Simulation summary

Task: estimate the rev-vdW-DF2 result for SiMe3Cl adsorbed on bare Rh(111) (coverage 1.01 per nm², intact) (remark: the same calculation in r2SCAN+rVV10 missed its lab check; at best metastable, as a reacted form is lower in r2SCAN+rVV10).
Answer: adsorption energy (negative if bound) -0.70 eV

Task: estimate the ωB97M-V/SMD//B3LYP-D4 result for the first intermediate in the aqueous cleavage of the Si-N bond of Si(NH2)3-NHSiH3 (a cluster model of silicon nitride) by water (helped by acetic acid) (3 further explicit waters, etchant at 1 mol/L, associative path; at this point: adduct).
Answer: Si-N Wiberg bond order (bond to the leaving group) 0.72, intrinsic atomic orbital charge on the central Si 1.71 e, intrinsic atomic orbital charge on the leaving N -1.17 e and Si-O Wiberg bond order (new bond) 0.43